Simulation summary

Calculations on a (110)-oriented surface of CaInSe2 (Fd-3m) with r2SCAN+rVV10 yield a surface energy of 0.4 J/m².

Calculations on a (11-20)-oriented surface of MgZn2O3 (P3m1) with r²SCAN yield a surface energy of 1.3 J/m².

Calculations on the (210) surface of CoSbS (P213) (no spin) with r2SCAN+rVV10 yield a surface energy of 1.3 J/m².

With r²SCAN, we obtain for a (001)-oriented surface of Tm2BiO2 (I4/mmm) a surface energy of 1.0 J/m².

With r²SCAN, we obtain for a (10-10)-oriented surface of CaBeO2 (P3_121) a surface energy of 1.4 J/m².

With r2SCAN+rVV10, we obtain for a (210)-oriented surface of HfSn2Se4 (Pbam) a surface energy of 0.2 J/m².

With r²SCAN, we obtain for a (10-1)-oriented surface of Fe3CoSi4 (P1) a surface energy of 2.3 J/m².

Calculations on a (203)-oriented surface of BiGeTe3 (Cmc2_1) with r2SCAN+rVV10 yield a surface energy of 0.4 J/m².

With r²SCAN, we obtain for a (010)-oriented surface of WO3 (Cc) a surface energy of 0.9 J/m².

Calculations on a (20-1)-oriented surface of PtV2Se6 (C2/m) with r2SCAN+rVV10 yield a surface energy of 0.2 J/m².

With r²SCAN, we obtain for a (106)-oriented surface of Li6Mg2ZnSi3Te12 (I-4) a surface energy of 0.4 J/m².

Calculations on a (103)-oriented surface of La2O (P4/mmm) with r²SCAN yield a surface energy of 0.8 J/m².

With r2SCAN+rVV10, we obtain for a (100)-oriented surface of zinc-blende InAs a surface energy of 0.9 J/m². In the lab, InAs (F-43m) shows a surface energy of 0.43 J/m² (single crystal, (110) face, indentation).

With r²SCAN, we obtain for a (100)-oriented surface of Mn6AlSi (P4/mmm) a surface energy of 2.0 J/m².

Calculations on a (150)-oriented surface of WAlB MAB phase with PBEsol yield a surface energy of 2.3 J/m².

With r²SCAN, we obtain for a (11-20)-oriented surface of Ni4SiP7 (R3) (no spin) a surface energy of 1.3 J/m².

With r²SCAN, we obtain for a (131)-oriented surface of YTiTaO6 (P2_1/c) a surface energy of 1.2 J/m².

Calculations on the (111) surface of Ga8Te7Se5 (Pm) with r2SCAN+rVV10 yield a surface energy of 0.5 J/m².

With r²SCAN, we obtain for a (10-1)-oriented surface of Cu4B4TeSe7 (P1) (remark: perhaps lowered by a distortion) a surface energy of 0.4 J/m².

Calculations on a (001)-oriented surface of Ba2SrMgTe2S3 (P2_1/m) with r2SCAN+rVV10 (remark: perhaps lowered by a distortion) yield a surface energy of 0.4 J/m².

With r²SCAN, we obtain for a (101)-oriented surface of Sr3BiF4 (P4/mmm) a surface energy of 0.5 J/m².

With r²SCAN, we obtain for a (011)-oriented surface of HfTaO3N (Amm2) a surface energy of 1.5 J/m².

Calculations on a (110)-oriented surface of ZnGa2GeN4 (Pmn2_1) with r²SCAN yield a surface energy of 1.7 J/m².

With r²SCAN, we obtain for the (11-2) surface of MnBe2B2 (C2/m) a surface energy of 1.7 J/m².

Calculations on the (021) surface of Hf3TiNi2Pd2Ge4 (Cmm2) (no spin) with r²SCAN yield a surface energy of 2.0 J/m².

With r²SCAN, we obtain for a (11-26)-oriented surface of Sc2TaB6 (P6/mmm) a surface energy of 2.9 J/m².

Calculations on a (331)-oriented surface of antifluorite Li2S (Fm-3m) with r²SCAN yield a surface energy of 0.5 J/m².

Calculations on a (112)-oriented surface of Li2CdSiTe4 (I-4) with r²SCAN yield a surface energy of 0.4 J/m².

Calculations on the (010) surface of CdAsP (I212121) with r²SCAN yield a surface energy of 0.6 J/m².

With r²SCAN, we obtain for a (001)-oriented surface of Mg6Pt3Sn (P4/mmm) a surface energy of 0.6 J/m².

Calculations on the (105) surface of CaRh2As2 (I4/mmm) with r²SCAN yield a surface energy of 0.6 J/m².

Calculations on a (10-17)-oriented surface of Li4PbTe3 (R-3m) with r2SCAN+rVV10 yield a surface energy of 0.4 J/m².